| crystal | symmetry | case | functional | remark | net spin moment [μ_B/atom] | measured |
|---|---|---|---|---|---|---|
| VTi₂NbO₈ | Cm, No. 8 | - | r2SCAN+rVV10 | - | 0.17 | - |
| NiFeBa₄O₈ | Pc, No. 7 | +2.25% biaxial strain in the (001) plane, other dimensions held | DFT-PBE | - | 0.43 | - |
| Ni₂CdNa₃F₉ | P4/mmm, No. 123 | - | PBE+U | - | 0.00 | - |
| AlCuMn₂ | Pmmm, No. 47 | +0.75% shear strain between [010] and [100] | DFT-PBEsol | - | 1.36 | - |
| LaSbRu₂O₆ | R32, No. 155 | - | SCAN | doubtful: the run may have ended in a false, metastable or unconverged electronic or spin state | 0.00 | - |
| Co₂Sr₃O₅Cl₂ | I4/mmm, No. 139 | - | rev-vdW-DF2 | - | 0.24 | - |
| spinel Cr₂CoO₄ | Fd3̄m, No. 227 | - | DFT-r2SCAN | - | 0.43 | saturation moment per atom = 0.0257 μB (spinel, 0 K) |
| RuZrBa₂O₆ | Fm3̄m, No. 225 | at 1.5 GPa | DFT-PBE | - | 0.20 | - |
| CrTaN₂ | P4/mmm, No. 123 | - | optB88-vdW | - | 0.60 | - |
| NiFe₃P₄ | Cm, No. 8 | - | r2SCAN+rVV10 | doubtful | 0.24 | - |
| MnGeO₃ | R3c, No. 161 | -3.6% biaxial strain in the (0001) plane | RPBE | - | 0.00 | - |
| MnP-type FeAs | - | - | PBE+D2 | - | 0.00 | - |